DFT results

Hf3ZrNi4Ga2Sb2 [C2, No. 5], uniaxial strain ∥ [001]: +1.2% by PBEsol → energy relative to the unstrained structure 1.605 meV atom⁻¹, uniaxial stress σ (positive in tension) 2.532 GPa
iron(III) antimonate [I41md, No. 109], under biaxial strain of +2.4% in the (001) plane by r2SCAN → energy relative to the unstrained structure 12.55 meV atom⁻¹, mean biaxial stress (tension positive) 7.269 GPa
SrLaCuS3 [Cmcm, No. 63], uniaxial strain ∥ [010]: +0.8% by PBEsol → energy relative to the unstrained structure 0.193 meV atom⁻¹, uniaxial stress σ (positive in tension) 0.405 GPa
MgPb4S5 [R-3m], -0.5% uniaxial strain along [11-20] by PET-MAD-S 1.6 (machine-learned potential) → energy relative to the unstrained structure 0.104 meV atom⁻¹, uniaxial stress σ (positive in tension) -0.272 GPa
Cu4ZnHgSn2Se6Te2 [Cm, No. 8], uniaxial strain ∥ [010]: -3% by PBEsol → energy relative to the unstrained structure 4.005 meV atom⁻¹, uniaxial stress σ (positive in tension) -1.710 GPa
C16 Al2Cu, uniaxial strain ∥ [100]: -2.25% by EAM (force field) → energy relative to the unstrained structure 3.638 meV atom⁻¹, uniaxial stress σ (positive in tension) -3.411 GPa
PtAu5 [P-62m, No. 189], uniaxial strain ∥ [1-100]: -1% by PET-MAD-S 1.6 (machine-learned potential) → energy relative to the unstrained structure 0.550 meV atom⁻¹, uniaxial stress σ (positive in tension) -1.052 GPa
VAu4 [C2/m], -2.4% biaxial strain in the (001) plane, other dimensions held by PET-OMat-S (machine-learned potential) → energy relative to the unstrained structure 19.23 meV atom⁻¹, mean biaxial stress (tension positive) -7.981 GPa
corundum-type Mg4Ta2O9, under biaxial strain of +1% in the (11-20) plane by SevenNet-l3i5 (machine-learned potential) → energy relative to the unstrained structure 1.770 meV atom⁻¹, mean biaxial stress (tension positive) 2.525 GPa
Au2In2Sb [P-3m1, No. 164], under biaxial strain of -1% in the (0001) plane by SevenNet-0 (machine-learned potential) → energy relative to the unstrained structure 0.620 meV atom⁻¹, mean biaxial stress (tension positive) -0.411 GPa
Pb6S5Se [C2/m, No. 12], uniaxial strain ∥ [100]: +0.8% by r2SCAN → energy relative to the unstrained structure 0.329 meV atom⁻¹, uniaxial stress σ (positive in tension) 0.514 GPa
chalcopyrite ZGP, under biaxial strain of -1% in the (110) plane by PET-OMat-S (machine-learned potential) → energy relative to the unstrained structure 2.092 meV atom⁻¹, mean biaxial stress (tension positive) -1.685 GPa
ZrNbW4Cr2N4 [I4mm], +2.4% uniaxial strain along [001], other dimensions held by r2SCAN (remark: doubtful) → energy relative to the unstrained structure 9.786 meV atom⁻¹
Zr2S3 [C2/m], -2.25% uniaxial strain along [100] by SevenNet-0 (machine-learned potential) → energy relative to the unstrained structure 2.757 meV atom⁻¹, uniaxial stress σ (positive in tension) -1.883 GPa
In2Ga3P5 [Cm], +2.4% uniaxial strain along [010], other dimensions held by SevenNet-0+D3(BJ) (machine-learned potential) → energy relative to the unstrained structure 4.334 meV atom⁻¹, uniaxial stress σ (positive in tension) 2.591 GPa
Sc4PSeS2 [P2/m, No. 10], +2% biaxial strain in (100), no Poisson relaxation by PET-OMat-S (machine-learned potential) → energy relative to the unstrained structure 9.029 meV atom⁻¹, mean biaxial stress (tension positive) 3.657 GPa